Calculated properties

low-density amorphous structure of InGaZnO₄ at 4.75 grams per cubic centimetre, Ga atom (bonded to 4 O; 3.31 Å from the defect) at an O vacancy (charge +2; the missing O was bonded to 1 In, 1 Ga and 1 Zn; nearest metals Zn at 2.0 Å, In at 2.3 Å, Ga at 2.9 Å, Zn at 3.2 Å and Ga at 3.3 Å) by r2SCAN (remark: not checked against measurements; a learned potential made the glass; without the cell's charged background, about 0.2 eV higher per unit of positive charge; with the core hole its sign may differ) → Ga 1s XPS binding energy shift (initial-state approximation) referenced to the mean of all Ga sites in the defect-free film 0.82 eV, defect-induced initial-state shift in the Ga 1s binding energy of the same atom 0.24 eV
amorphous In-Ga mixed oxide with a molar In-to-Ga ratio of 1:1, Ga atom (bonded to 4 O; 3.60 Å from the defect) at interstitial H (charge -1; as H on metal; nearest metals In at 1.7 Å, In at 2.0 Å, Ga at 3.2 Å, Ga at 3.5 Å and In at 3.5 Å) by r2SCAN (remark: not checked against measurements; a learned potential made the glass; usually not the lowest form at this charge; includes a lasting rearrangement of the glass; without the cell's charged background, about 0.2 eV higher per unit of positive charge; with the core hole its sign may differ) → Ga 1s XPS binding energy shift (initial-state approximation) referenced to the mean of all Ga sites in the defect-free film 0.10 eV, defect-induced initial-state shift in the Ga 1s binding energy of the same atom -0.15 eV
a-Ga₂O₃, Ga atom (bonded to 4 O and 1 H; to 5 O without the defect; 1.92 Å from the defect) at an O vacancy holding one H (charge +1; as H on metal; the missing O was bonded to 4 Ga; nearest metals Ga at 1.8 Å, Ga at 2.1 Å, Ga at 2.2 Å, Ga at 2.3 Å and Ga at 3.4 Å) by r2SCAN (remark: not checked against measurements; a learned potential made the glass; without the cell's charged background, about 0.2 eV higher per unit of positive charge; with the core hole its sign may differ) → Ga 1s XPS binding energy shift (initial-state approximation) referenced to the mean of all Ga sites in the defect-free film 0.33 eV, defect-induced initial-state shift in the Ga 1s binding energy of the same atom 0.41 eV
amorphous In-Ga-Zn oxide (In:Ga:Zn = 2:1:1), Ga atom (bonded to 4 O; 2.59 Å from the defect) at interstitial H (charge +1; as a hydroxyl; nearest metals In at 2.6 Å, Ga at 2.6 Å, In at 2.6 Å, Ga at 2.6 Å and In at 2.9 Å) by r2SCAN (remark: not checked against measurements; a learned potential made the glass; includes a lasting rearrangement of the glass; without the cell's charged background, about 0.2 eV higher per unit of positive charge; with the core hole its sign may differ) → Ga 1s XPS binding energy shift (initial-state approximation) referenced to the mean of all Ga sites in the defect-free film 0.06 eV, defect-induced initial-state shift in the Ga 1s binding energy of the same atom -0.01 eV
a-In–Ga–Zn–O with cation ratio In:Ga:Zn = 5:1:6, Ga atom (bonded to 4 O; 3.18 Å from the defect) at interstitial H (charge +1; as a hydroxyl; nearest metals Zn at 2.5 Å, In at 2.6 Å, In at 2.7 Å, In at 3.1 Å and Ga at 3.2 Å) by r2SCAN (remark: not checked against measurements; a learned potential made the glass; without the cell's charged background, about 0.2 eV higher per unit of positive charge; with the core hole its sign may differ) → Ga 1s XPS binding energy shift (initial-state approximation) referenced to the mean of all Ga sites in the defect-free film -0.40 eV, defect-induced initial-state shift in the Ga 1s binding energy of the same atom -0.24 eV
a-In–Ga–Zn–O with cation ratio In:Ga:Zn = 1:2:1, Ga atom (bonded to 4 O; 2.23 Å from the defect) at interstitial H (charge -1; as H on metal; nearest metals In at 1.8 Å, Ga at 2.2 Å, Ga at 2.7 Å, Zn at 3.1 Å and In at 3.1 Å) by r2SCAN (remark: not checked against measurements; a learned potential made the glass; usually not the lowest form at this charge; without the cell's charged background, about 0.2 eV higher per unit of positive charge; with the core hole its sign may differ) → Ga 1s XPS binding energy shift (initial-state approximation) referenced to the mean of all Ga sites in the defect-free film -0.23 eV, defect-induced initial-state shift in the Ga 1s binding energy of the same atom 0.06 eV
a-In–Ga–Zn–O with cation ratio In:Ga:Zn = 3:1:2, Ga atom (bonded to 5 O; 3.82 Å from the defect) at an O vacancy (charge +2; the missing O was bonded to 3 In and 1 Zn; nearest metals In at 2.4 Å, In at 2.5 Å, In at 2.6 Å, Zn at 2.8 Å and In at 3.5 Å) by r2SCAN (remark: not checked against measurements; a learned potential made the glass; without the cell's charged background, about 0.2 eV higher per unit of positive charge; with the core hole its sign may differ) → Ga 1s XPS binding energy shift (initial-state approximation) referenced to the mean of all Ga sites in the defect-free film -0.14 eV, defect-induced initial-state shift in the Ga 1s binding energy of the same atom 0.19 eV
a-In–Ga–Zn–O with cation ratio In:Ga:Zn = 4:2:3, Ga atom (bonded to 4 O and 1 H; to 4 O without the defect; 1.76 Å from the defect) at an O vacancy holding one H (charge -1; as H on metal; the missing O was bonded to 1 In, 1 Ga and 2 Zn; nearest metals Zn at 1.6 Å, In at 2.0 Å, In at 2.2 Å, Zn at 2.3 Å and Ga at 3.0 Å) by r2SCAN (remark: not checked against measurements; a learned potential made the glass; it may ionize in a larger cell; metals trap two of the electrons, and in HSE06 such forms are almost never as stable as charge +1; without the cell's charged background, about 0.2 eV higher per unit of positive charge; with the core hole its sign may differ) → Ga 1s XPS binding energy shift (initial-state approximation) referenced to the mean of all Ga sites in the defect-free film 0.17 eV, defect-induced initial-state shift in the Ga 1s binding energy of the same atom -0.13 eV
amorphous In-Ga oxide (In:Ga = 2:1), Ga atom (neighbours O at 1.95, 1.96, 1.97, 2.01 and 2.05 Å; H at 1.81 Å; nearest metal In at 3.12 Å; 1.81 Å from the defect) at interstitial H (charge -1; as H on metal; nearest metals Ga at 1.8 Å, In at 1.8 Å, In at 2.9 Å, Ga at 3.0 Å and Ga at 3.3 Å) by r2SCAN (remark: not checked against measurements; a learned potential made the glass; usually not the lowest form at this charge; without the cell's charged background, about 0.2 eV higher per unit of positive charge; with the core hole its sign may differ) → Ga 1s XPS binding energy shift (initial-state approximation) referenced to the mean of all Ga sites in the defect-free film -0.41 eV, defect-induced initial-state shift in the Ga 1s binding energy of the same atom -0.07 eV
a-In–Ga–Zn–O with cation ratio In:Ga:Zn = 1:3:6, Ga atom (bonded to 5 O; 3.04 Å from the defect) at interstitial H (charge -1; as a hydroxyl; nearest metals Zn at 2.5 Å, Zn at 2.5 Å, Zn at 2.6 Å, Zn at 2.8 Å and Zn at 3.0 Å) by r2SCAN (remark: not checked against measurements; a learned potential made the glass; it may ionize in a larger cell; metals trap two of the electrons, and in HSE06 such forms are almost never as stable as charge +1; without the cell's charged background, about 0.2 eV higher per unit of positive charge; with the core hole its sign may differ) → Ga 1s XPS binding energy shift (initial-state approximation) referenced to the mean of all Ga sites in the defect-free film 0.11 eV, defect-induced initial-state shift in the Ga 1s binding energy of the same atom 0.12 eV
amorphous In-Ga mixed oxide with a molar In-to-Ga ratio of 3:1, Ga atom (bonded to 4 O; 3.47 Å from the defect) at interstitial H (charge -1; as a hydroxyl; nearest metals In at 2.6 Å, In at 2.6 Å, In at 2.7 Å, Ga at 2.8 Å and Ga at 2.9 Å) by r2SCAN (remark: not checked against measurements; a learned potential made the glass; it may ionize in a larger cell; metals trap two of the electrons, and in HSE06 such forms are almost never as stable as charge +1; without the cell's charged background, about 0.2 eV higher per unit of positive charge; with the core hole its sign may differ) → Ga 1s XPS binding energy shift (initial-state approximation) referenced to the mean of all Ga sites in the defect-free film 0.30 eV, defect-induced initial-state shift in the Ga 1s binding energy of the same atom 0.07 eV
amorphous Ga-Zn mixed oxide with a molar Ga-to-Zn ratio of 1:1, Ga atom (bonded to 4 O; 3.00 Å from the defect) at interstitial H (charge -1; as H on metal; nearest metals Zn at 1.6 Å, Zn at 1.9 Å, Ga at 2.2 Å, Ga at 3.0 Å and Ga at 3.1 Å) by r2SCAN (remark: not checked against measurements; a learned potential made the glass; usually not the lowest form at this charge; without the cell's charged background, about 0.2 eV higher per unit of positive charge; with the core hole its sign may differ) → Ga 1s XPS binding energy shift (initial-state approximation) referenced to the mean of all Ga sites in the defect-free film -0.17 eV, defect-induced initial-state shift in the Ga 1s binding energy of the same atom -0.26 eV
a-In–Ga–Zn–O with cation ratio In:Ga:Zn = 1:3:2, Ga atom (bonded to 4 O; 2.11 Å from the defect) at an O vacancy holding one H (charge +1; as H on metal; the missing O was bonded to 2 Ga and 1 Zn; nearest metals Ga at 1.7 Å, Zn at 1.9 Å, Ga at 2.1 Å, Ga at 2.9 Å and In at 3.5 Å) by r2SCAN (remark: not checked against measurements; a learned potential made the glass; without the cell's charged background, about 0.2 eV higher per unit of positive charge; with the core hole its sign may differ) → Ga 1s XPS binding energy shift (initial-state approximation) referenced to the mean of all Ga sites in the defect-free film -0.05 eV, defect-induced initial-state shift in the Ga 1s binding energy of the same atom 0.06 eV
amorphous Ga-Zn mixed oxide with a molar Ga-to-Zn ratio of 1:2, Ga atom (bonded to 4 O; 3.32 Å from the defect) at interstitial H (charge -1; as H on metal; nearest metals Zn at 1.6 Å, Zn at 1.8 Å, Zn at 2.8 Å, Zn at 3.2 Å and Ga at 3.3 Å) by r2SCAN (remark: not checked against measurements; a learned potential made the glass; usually not the lowest form at this charge; includes a lasting rearrangement of the glass; without the cell's charged background, about 0.2 eV higher per unit of positive charge; with the core hole its sign may differ) → Ga 1s XPS binding energy shift (initial-state approximation) referenced to the mean of all Ga sites in the defect-free film 0.00 eV, defect-induced initial-state shift in the Ga 1s binding energy of the same atom -0.26 eV
amorphous In-Ga-Zn oxide (In:Ga:Zn = 1:4:1), Ga atom (bonded to 4 O; 3.66 Å from the defect) at interstitial H (charge -1; as H on metal; nearest metals Ga at 1.6 Å, Ga at 2.5 Å, In at 2.7 Å, Ga at 2.9 Å and Ga at 3.4 Å) by r2SCAN (remark: not checked against measurements; a learned potential made the glass; usually not the lowest form at this charge; without the cell's charged background, about 0.2 eV higher per unit of positive charge; with the core hole its sign may differ) → Ga 1s XPS binding energy shift (initial-state approximation) referenced to the mean of all Ga sites in the defect-free film 0.09 eV, defect-induced initial-state shift in the Ga 1s binding energy of the same atom 0.10 eV
a-In–Ga–Zn–O with cation ratio In:Ga:Zn = 4:1:1, Ga atom (bonded to 4 O; to 5 O without the defect; 2.00 Å from the defect) at an O vacancy (charge 0; the missing O was bonded to 1 In and 2 Ga; nearest metals Ga at 1.4 Å, In at 1.9 Å, Ga at 2.0 Å, In at 3.5 Å and In at 3.6 Å) by r2SCAN (remark: not checked against measurements; a learned potential made the glass; with the core hole its sign may differ) → Ga 1s XPS binding energy shift (initial-state approximation) referenced to the mean of all Ga sites in the defect-free film 0.59 eV, defect-induced initial-state shift in the Ga 1s binding energy of the same atom 0.47 eV
amorphous Ga-Zn mixed oxide with a molar Ga-to-Zn ratio of 5:1, Ga atom (neighbours O at 1.88, 1.91, 2.04 and 2.07 Å; H at 1.59 Å; nearest metal Ga at 2.90 Å; 1.58 Å from the defect) at an O vacancy holding one H (charge -1; as H on metal; the missing O was bonded to 3 Ga; nearest metals Ga at 1.5 Å, Ga at 1.7 Å, Ga at 1.9 Å, Ga at 3.3 Å and Ga at 3.5 Å) by r2SCAN (remark: not checked against measurements; a learned potential made the glass; metals trap two of the electrons, and in HSE06 such forms are almost never as stable as charge +1; without the cell's charged background, about 0.2 eV higher per unit of positive charge; with the core hole its sign may differ) → Ga 1s XPS binding energy shift (initial-state approximation) referenced to the mean of all Ga sites in the defect-free film -0.12 eV, defect-induced initial-state shift in the Ga 1s binding energy of the same atom -0.64 eV
a-In–Ga–Zn–O with cation ratio In:Ga:Zn = 1:1:4, Ga atom (bonded to 4 O; 3.85 Å from the defect) at an O vacancy holding one H (charge -1; as H on metal; the missing O was bonded to 4 Zn; nearest metals Zn at 1.5 Å, Zn at 1.7 Å, In at 2.1 Å, Zn at 2.7 Å and Zn at 3.3 Å) by r2SCAN (remark: not checked against measurements; a learned potential made the glass; it may ionize in a larger cell; metals trap two of the electrons, and in HSE06 such forms are almost never as stable as charge +1; without the cell's charged background, about 0.2 eV higher per unit of positive charge; with the core hole its sign may differ) → Ga 1s XPS binding energy shift (initial-state approximation) referenced to the mean of all Ga sites in the defect-free film 0.12 eV, defect-induced initial-state shift in the Ga 1s binding energy of the same atom 0.05 eV